DFT results

Ar segregated at the Σ5 (210)[001] symmetric tilt grain boundary in bcc Mo, ground-state solute position, one solute per 0.89 nm² of boundary
functional: r2SCAN
shortest Ar-Mo distance from the solute: 2.61 Å
Bader charge of the Ar solute: -0.28 e
Voronoi volume of the Ar solute: 17.8 Å³